## tetragonal LaSc2In3 (P4/mmm), (1 0 1) surface, thickness t = 10.3 Å
v2-sregTM results
work function: 3.55 eV

## rhombohedral MnRuFeAl (R3m)
BLYP results
remark: doubtful: the average over energy may be far from the value at the Fermi level itself, and can even change the other way
density of states within about 0.4 eV of the Fermi level: 0.578 states/eV per atom